DFT results

BiGaO4 (space group Cmmm)
functional: DFT-HSE06
calculated Eg (direct): 1.09 eV
ρ_calc: 8.16 g/cm3
decomposition energy (negative if stable): 124 meV per atom

Cs2TiTeS2 (space group Cmcm)
functional: DFT-r2SCAN
ρ_calc: 4.07 g/cm3
decomposition energy (negative if stable): -35 meV per atom
cohesive energy (E_coh): 3.89 eV/atom

La2O3 (space group Pbcn)
functional: DFT-r2SCAN
ρ_calc: 6.27 g/cm3
decomposition energy (negative if stable): 56 meV per atom
cohesive energy (E_coh): 6.90 eV/atom
expt.: La2O3 (P-3m1): density 6.51 g/cm³ (theoretical full density), cohesive energy 7.0141 eV per atom (0 K)

LaSc(BO3)2 (space group P21)
functional: DFT-r2SCAN
ΔEf: -3.27 eV/atom